## CoCrSi2 (P2_1, no. 4), (1 0 0) facet, 9.1 Å thin film
PBE results
surface energy γ: 2.45 J/m^2

## rutile SnO2, (1 0 1) facet, 10.8 Å thin film
PBE+D3(BJ) results
remark: doubtful: it includes the strain energy of another functional's geometry
surface energy γ: 1.75 J/m^2

## WMo (Cmme, no. 67), (1 1 0) facet, 5.1 Å thin film
EAM (force field) results
surface energy γ: 2.76 J/m^2

## Ni3IrGe2Si2 (I4mm, no. 107), (1 0 0) facet, 4.6 Å thin film
r2SCAN results
remark: doubtful: it includes the strain energy of another functional's geometry
surface energy γ: 1.09 J/m^2

## Ga2AlN3 (Imm2, no. 44), (0 1 0) facet, 9.5 Å thin film
revPBE results
remark: doubtful: it includes the strain energy of another functional's geometry
surface energy γ: 1.72 J/m^2

## Nb2RuPt (P4/mmm), (110) surface, 8.1 Å film
r2SCAN results
surface energy γ: 2.46 J/m^2

## In2GaAs2Sb (Imm2, no. 44), (0 1 0) facet, 13.1 Å thin film
PBE results
surface energy γ: 0.47 J/m^2

## scheelite LaNbO4, (0 0 1) facet, 14.7 Å thin film
MACE-MPA-0 (machine-learned potential) results
surface energy γ: 0.68 J/m^2

## half-Heusler LiInSn (F-43m, no. 216), (1 1 0) facet, 9.4 Å thin film
PBE results
remark: doubtful: it includes the strain energy of another functional's geometry
surface energy γ: 0.50 J/m^2

## B2 NiMn (Pm-3m, no. 221), (1 1 0) facet, 8.1 Å thin film
revPBE results
remark: doubtful: it includes the strain energy of another functional's geometry
surface energy γ: 1.82 J/m^2

## GeSiO4 (I4_1md, no. 109), (1 1 0) facet, 6.5 Å thin film
PBE results
remark: doubtful: it includes the strain energy of another functional's geometry
surface energy γ: 0.81 J/m^2

## TaB (Fm-3m), (001) surface, 13.8 Å film
PBEsol results
remark: doubtful: it includes the strain energy of another functional's geometry
surface energy γ: 2.46 J/m^2

## InGaNAs (P3m1), (11-20) surface, 3.7 Å film
PBE+D3(BJ) results
remark: doubtful: it includes the strain energy of another functional's geometry
surface energy γ: 0.75 J/m^2

## hexagonal La2O3, (10-11) facet, 8.9 Å thin film
SevenNet-0 (machine-learned potential) results
surface energy γ: 0.82 J/m^2

## SnGeO4 (Pmn2_1, no. 31), (1 0 0) facet, 7.7 Å thin film
PBE results
remark: doubtful: it includes the strain energy of another functional's geometry
surface energy γ: 1.56 J/m^2

## B1 NaF, (0 0 1) facet, 9.0 Å thin film
PET-MAD-S 1.6 (machine-learned potential) results
surface energy γ: 0.38 J/m^2